First-principles data

Calculations on the (V$_{\mathrm{O}}$–N$_{\mathrm{O}}$) defect complex in theta-Al$_{2}$O$_{3}$ (space group C2/m) (charge 0, spin 1/2, on the O site with 3 Al at a mean 1.83 Å and the O site with 4 Al at a mean 1.93 Å, about Cs symmetry, nucleus: O with 3 Al at 1.75 to 1.87 Å, 3.41 Å from the atom with the most spin, mean of 2 alike) with DD-PBE0 on HSE06 geometries (remark: this charge is never the stable one) yield an isotropic hyperfine interaction with the oxygen-17 nucleus of -8.52 MHz, an anisotropic ¹⁷O hyperfine coupling constant b (A∥ = a + 2b) of -2.00 MHz, a C$_{Q}$(¹⁷O) of 4.00 MHz and a ∫(ρ↑ − ρ↓) dV over the atom's Voronoi cell of 0.018 electrons. With HSE06, we obtain for Mg on Hf's site next to S on O's site in monoclinic HfO2 (space group P21/c) (in its lowest form at each charge) (remark: its two charges lie on unlike sites or axes; not checked against measurements) a defect level E(+2/0) − E$_{v}$, hydrostatic strain with ΔV/V₀ = -1.5% of 2.551 eV, a defect level E(+2/0) − E$_{v}$, hydrostatic strain with ΔV/V₀ = +1.5% of 2.545 eV, a thermodynamic transition level ε(+2/0) relative to the valence band maximum under -2% biaxial strain in the (001) plane of 2.588 eV, a thermodynamic transition level ε(+2/0) relative to the valence band maximum under +2% biaxial strain in the (001) plane of 2.535 eV and a (+2/0) charge transition level above the VBM at +1% strain under uniaxial stress along [100] of 2.476 eV.